At the LAK on r2SCAN geometries level, an O atom (bonded to 2 In and 2 Ga; 3.50 Å from the defect) at an O vacancy (charge +2; the missing O was bonded to 3 In; nearest metals In at 2.5 Å, In at 2.6 Å, In at 2.9 Å, Ga at 3.1 Å and In at 3.2 Å) in indium gallium oxide (amorphous, 3 In per 1 Ga) (remark: such values missed their lab check; a learned potential made the glass; includes a lasting rearrangement of the glass) shows a ¹⁷O quadrupolar coupling constant C_Q of 2.20 MHz. According to DLPNO-CCSD(T)/CBS//B3LYP-D4 plus ωB97M-V/SMD solvation, Si nitride Si-N scission by HF (Si(NH2)3-NH2 cluster, aqueous phase) (no further explicit waters, etchant at 1 mol/L, an alternative to the lowest path found, associative path) (remark: this method missed its lab check; ωB97M-V's Si-N barriers are far below those from measured etch rates) has a ΔG‡(25 °C, largest rise from reactants or any earlier minimum) of 35.7 kJ/mol. At the DD-r2SCAN level, a Hg_Ge center in rutile GeO2 (P42/mnm, no. 136) (spin magnetic moments of 1 and 0 μB in charge states -1 and -2, respectively) shows a (−/2−) charge transition level above the VBM of 2.93 eV and a (−/2−) charge transition level below the CBM of 2.07 eV. According to HSE06 ΔSCF on r2SCAN+rVV10 geometries, a Hf atom (in C9H17HfN2; bonded to 2 N and 5 C, and to 2 N of the surface) of reacted HfCp(NMe2)3 (split into C9H17HfN2 (on Al and N) and C2H6N (on Al)) on pristine AlN (10-10) facet (at a coverage of 0.59/nm²) (remark: its lab check passed, but had no case like this; its calibration, in a metal, may not carry over; other products may be lower; less sure, as electrons probably drifted into a level that the hole pulls down; less sure for a transition metal in a compound) has a BE(Hf 4f7/2) relative to E_vac of the surface prior to adsorption (single-line experimental calibration) of 21.58 eV. At the RPBE on rescaled r2SCAN geometries level, the substitutional Al-Ti pair (both on Mo sites) in Mo (Im-3m, no. 229) (4.47 Å pair in a 108-site cell, parent sites 4.46 Å apart, 2 host atoms common to both first shells) (remark: the same calculation in r2SCAN missed its lab check on indium's pairs in Cu and Ag) shows a pair binding energy (positive when binding is favorable) of -0.050 eV. According to DFT-r2SCAN, a free-standing 0.61 nm diameter [010] nanowire of Ru2Si (Pnma) (9 atoms per repeat, as Ru6Si3) (remark: magnetic here, unlike the bulk, perhaps spuriously) has an average change in bond distances from the unrelaxed bulk cut to the optimized geometry of -3.4 % and a greatest width of the nanowire between atomic centres of 5.0 Å. According to r2SCAN+rVV10, the reaction Si-Si + HCl → Si-Cl + H-Si of one molecule with one Si-Si bond in a-SiOₓ (x = 1.5, Si44O66 model) (at one representative 2.33 Å bond, attacked Si coordinated to 3 O and 1 Si, leaving Si coordinated to 1 O and 3 Si at 104°, 108° and 114° to that bond) (remark: this method missed its lab check on reaction energies; the glass is a bond-switching model) has a reaction free energy (25 °C, 1 bar of each gas) of 0.63 eV, a reaction free energy (400 °C, 1 bar of each gas) of 1.23 eV and a reaction free energy (900 °C, 1 bar of each gas) of 2.00 eV. According to LAK on r2SCAN geometries, a Ga atom (bonded to 5 O; 3.38 Å from the defect) at interstitial H (charge -1; as H on metal; nearest metals Ga at 1.5 Å, In at 2.3 Å, Ga at 3.2 Å, In at 3.3 Å and Ga at 3.3 Å) in indium gallium oxide (amorphous, 1 In per 1 Ga) (remark: such values missed their lab check; a learned potential made the glass; usually not the lowest form at this charge; the sign means little, as η is near 1) has a quadrupole interaction constant C_Q of the ⁷¹Ga nucleus of -15.0 MHz. At the DFT-r2SCAN level, ZnS (F-43m, no. 216) (pure shear stress on the (111) plane in the [11-2] direction) shows a volume strain εV under 42% applied shear strain of -5.3 %, a volume strain εV under 45.5% applied shear strain of -6.0 %, a volume strain εV under 49% applied shear strain of -6.8 %, a volume strain εV under 52.5% applied shear strain of -7.7 %, a volume strain εV under 56% applied shear strain of -8.6 % and a volume strain εV under 59.5% applied shear strain of -10.0 %. At the DFT-PBEsol level, the band of the bend of NH bonded to C and two W (mixed with the bend of CH bonded to two C and W; the lower in wavenumber of 2 such; 2 modes per cell) at the reacting site after the step aniline → NHPh* + H* (aniline dissociates at a bond to H) on bare W(110) (1.1 nm² cell) (remark: not checked against measurements; the product may have lower forms) shows an IR intensity per cell with the field normal to the surface of 1.7 km/mol. According to HSE06 on r2SCAN geometries, an interstitial Co atom in phosphosilicate glass with P/Si ratio 1/8 (+1 charge state, average over supercells) (remark: not checked against measurements; the glass is a bond-switching model) has an Em for migration 10 Å away from the lowest-energy site of 1.08 eV. According to optB88-vdW//rev-vdW-DF2, the reaction SiCH3* + H* → CH4* + Si* on Mo/Si-terminated tetragonal MoSi2(110) (remark: not checked against measurements) has a reaction energy for separately adsorbed reactants and products of -0.02 eV. At the B3LYP-D4/C-PCM level, the oxidation of the Ge–H bond in GeH3-H by ClO⁻ in water (oxidation by a one-step mechanism, 1 mol dm⁻³ etchant, 3 explicit water molecules added) (remark: this method missed its lab check; B3LYP-D4 and ωB97M-V disagree, so the saddle may be misplaced; only the oxidant's O transfer was searched, and its Cl transfer may be much faster; ωB97M-V's barriers for Ge and SiGe are far above those from measured etch rates) shows a Gibbs free energy increase at 25 °C between the two points that define the ωB97M-V barrier of 96.4 kJ/mol. At the r2SCAN+rVV10 level, the reaction La-O + HBr → La-Br + H-O of one molecule with one La-O bond in La2Si2O7 with an amorphous structure (at one 2.41 Å bond picked for a low transition state, with the attacked La bonded to 7 O, and the leaving O to 1 Si and 2 La at angles of 97° and 121° to the bond, before the molecule comes) (remark: a learned potential made the glass) shows a Bader atomic charge Q of the attacked lanthanum centre of 2.23 e and a Bader charge on the leaving O atom of -1.55 e. At the r2SCAN+rVV10 level, the reaction Ga* + 3 F* + 3 SiI4(g) → GaI3(g) + 3 SiFI3(g) at the added Ga atom (originally bonded to 6 F) on GaF3(01-12) plus one GaF3 unit (surface area of 2.01 nm² per cell) (remark: this method missed its lab check on which materials etch) shows an overall reaction energy per removed atom of -0.44 eV. According to r2SCAN molecular dynamics, the recoil ejection of SiBr from the surface of Si(100)-(2×1), with one H on each dimer atom, then modified (H replaced by Br: 1.7 per nm²) (kick along the outward normal to the group SiBr as a whole, which has 3 Si-Si bonds to the surface and whose Si lies 2.08 Å below the highest atom, 1.18 nm² cell at 0 K, one trajectory after a recoil of 19.06 eV, the departing fragment being the kicked atoms with any ligands that hung on them, less any that have broken away) has a spin moment integrated in the departing fragment's atomic spheres at 9.02 fs of 0.00 Bohr magnetons, a spin moment integrated in the departing fragment's atomic spheres at 18.4 fs of 0.00 Bohr magnetons, a spin moment integrated in the departing fragment's atomic spheres at 28.02 fs of 0.00 Bohr magnetons, a spin moment integrated in the departing fragment's atomic spheres at 37.97 fs of 0.27 Bohr magnetons, a spin moment integrated in the departing fragment's atomic spheres at 50.03 fs of 0.02 Bohr magnetons and a spin moment integrated in the departing fragment's atomic spheres at 60.82 fs of 0.00 Bohr magnetons. According to r2SCAN+rVV10, a rutile TiO2 supercell (16 formula units) with 1 Mg and 2 Sb substituting for Ti atoms (minimum-energy configuration among those examined, no residual stress, sp. gr. Cm) (remark: not checked against measurements; the rutile cell can't hold a distortion that may lower it; its symmetry isn't settled) has a mean distance between titanium and its coordinating neighbours of 1.954 Å, a shortest Ti–X bond (X = any bonded atom) of 1.850 Å, an ECN of Ti of 5.9, a Δr_max(Ti) from the ideal site of 0.11 Å, a mean distance between antimony and its coordinating neighbours of 1.973 Å and a shortest Sb–X bond (X = any bonded atom) of 1.939 Å. According to HSE06 on r2SCAN geometries, an O atom (bonded to 4 In; 3.96 Å from the defect) at an O vacancy (charge 0; the missing O was bonded to 4 In; nearest metals In at 1.7 Å, In at 2.0 Å, In at 2.3 Å, In at 2.7 Å and In at 3.4 Å) in amorphous In2O3 (remark: such values missed their lab check; a learned potential made the glass) has a ¹⁷O quadrupolar coupling constant C_Q of -2.74 MHz. At the r2SCAN+rVV10 on rev-vdW-DF2 geometries level, an ordered monolayer of the amine C18H39N (R-NH2 → RNH2*, R = octadecyl) on clean Pd(111) (molecules packed at 3.81 per nm², 1 to a cell) (remark: this kind of calculation missed its lab check; r2SCAN+rVV10's magnetism here may be an artefact; such changes were mostly too negative) shows a work function shift ΔΦ on coating of -2.75 eV. According to RPBE on rescaled r2SCAN geometries, a Cl_i center in TiAlN2 (I41/amd, no. 141) (kick-out configuration with Cl on the N site, in equilibrium with 1 bar HCl and 1 bar H2, provided no compound precipitates) (remark: not checked against measurements; the small cell strains the interstitial, raising its energy) has a log10 of the chlorine solubility (atoms per host atom) at 100 °C of -115.5, a log10 of the chlorine solubility (atoms per host atom) at 400 °C of -66.3 and a log10 of the chlorine solubility (atoms per host atom) at 800 °C of -43.4. At the DFT-r2SCAN level, interstitial O near the interfaces of the HfO2/SiO2/Si(110) structure (0.0 Å into the amorphous SiO2 from interface 1, the upper (110) face of Si against SiO2, bonded to 2 Si at charge +2, bonded to 2 Si at charge 0, Fermi level at the VBM of Si, against O2 molecules) (remark: one site in one model; not checked against measurements) shows a formation energy for a defect charge of 0 of -4.22 eV. According to ωB97M-V/SMD//B3LYP-D4, the aqueous cleavage of the Ta-O bond of TaO(OH)2-OTaO(OH)2 (a cluster model of Ta2O5) by HF (3 further explicit waters, etchant at 1 mol/L, a path on which the metal first binds the new group) (remark: this method missed its lab check; the metal has fewer neighbors than in many solids, so may react far more easily than its film; the metal may hold too few waters; ωB97M-V's barriers on metals are below measured ones; forms with a further bridge, which can be much lower, were left out) has a gas-phase ΔEel part of the activation Gibbs energy at 25 °C of 44.0 kJ/mol, an implicit-solvent correction to the activation free energy at 25 °C of 33.7 kJ/mol, a ΔZPE‡ at 25 °C of -7.4 kJ/mol, a thermal contribution to the activation enthalpy (excluding zero-point energy) at 25 °C of -3.7 kJ/mol and a −TΔS‡ at 25 °C of 7.0 kJ/mol. At the DFT-HSE06 level, F on O's site next to F on O's site in HfSiO4 (I41/amd) (charge +1, spin 1/2, about C2 symmetry, nucleus: F with 1 Si at 1.79 Å and 2 Hf at 2.22 to 2.35 Å, part of the defect, 1.79 Å from the atom with the most spin, mean of 2 alike) (remark: this charge is never the stable one; in a test radical the isotropic part was over 25% off the all-electron value) shows a smallest-magnitude ¹⁹F HFC tensor principal component of 774 MHz, a ¹⁹F hyperfine A-tensor eigenvalue with the second-largest absolute value of 783 MHz, a largest-magnitude ¹⁹F HFC tensor principal component of 1227 MHz and a core spin-polarization component of the ¹⁹F isotropic HFCC of -88.0 MHz. At the r2SCAN with semicore states level, an O atom (bonded to 2 In and 2 Zn at 1.98 to 2.29 Å) in indium zinc oxide (amorphous, 1 In per 5 Zn) (pristine, quenched model 5) (remark: such values missed their lab check; a learned potential made the glass) shows a ¹⁷O quadrupolar coupling constant C_Q of -2.84 MHz.